Calculations on the gas-phase formation of SiF(OH)3 and HF from SiF2(OH)2 and H2O by protonolysis with CCSD(T)//ωB97X-D3(BJ) (remark: the same calculation in ωB97M-V missed its lab check on activation energies) yield an activation enthalpy at 298 K (from separated reactants, singlet path) of 96.2 kJ/mol.
With PW6B95-D3(BJ)//ωB97X-D3(BJ), we obtain for the bimolecular gas-phase exchange TiF4 + BBr3 → TiBrF3 + BBr2F (remark: not checked against measurements) an activation enthalpy at 298 K (from separated reactants, singlet path) of 18.3 kJ/mol.
Calculations on the bimolecular gas-phase exchange MoO2Br2 + GeH4 → MoH(O)2Br + GeH3Br with PW6B95-D3(BJ)//ωB97X-D3(BJ) (remark: not checked against measurements) yield an activation enthalpy at 298 K (from separated reactants, singlet path) of 113.7 kJ/mol.
Calculations on the gas-phase ligand exchange TiCpCl3 + SiH3N(CH3)2 → Ti(N(CH3)2)CpCl2 + SiH3Cl with ωB97M-V//ωB97X-D3(BJ) (remark: not checked against measurements) yield an activation enthalpy at 298 K (from separated reactants, singlet path) of 53.3 kJ/mol.
With PBE0-D3(BJ)//ωB97X-D3(BJ), we obtain for the gas-phase reaction between Pt(CH3)2(CO)2 and atomic Cl yielding Pt(CH2)(CH3)(CO)2 and HCl by abstraction (remark: the same calculation in ωB97M-V missed its lab check on activation energies; the saddle lies below the separated products) an activation enthalpy at 298 K (from separated reactants, doublet path) of -47.9 kJ/mol.
Calculations on Cu(acac) + Si2H6 → Cu(SiH3)2(acac) (oxidative addition, gas phase) (acac: acetylacetonate) with ωB97M-V//ωB97X-D3(BJ) (remark: this method missed its lab check on activation energies) yield an activation enthalpy at 298 K (from separated reactants, singlet path) of -74.5 kJ/mol.
With PBE0-D3(BJ)//ωB97X-D3(BJ), we obtain for the gas-phase oxidative addition of HI to IrH(CO)3 to form IrH2I(CO)3 (remark: the same calculation in ωB97M-V missed its lab check on activation energies) an activation enthalpy at 298 K (from separated reactants, singlet path) of -35.2 kJ/mol.
With r2SCAN-D4//ωB97X-D3(BJ), we obtain for the protolysis WO2Cl2 + CH3C(O)OH → WO2(CH3C(O)O)Cl + HCl (gas phase) (remark: the same calculation in ωB97M-V missed its lab check on activation energies; a lower saddle may exist) an activation enthalpy at 298 K (from separated reactants, singlet path) of 17.9 kJ/mol.